tetragonal Ge2Hf3 (P4/mbm), Hf-site Au (Au(Hf)) (6-fold site), on 1 of 18 sublattice sites; LDA; density of states within about 0.4 eV of the Fermi energy 0.620 states/eV per atom
β1-Cu₃Al (Fm3̄m, No. 225), aluminum-site bismuth, 12.5% Bi doping; PBEsol; density of states within about 0.4 eV of the Fermi energy 0.278 states/eV per atom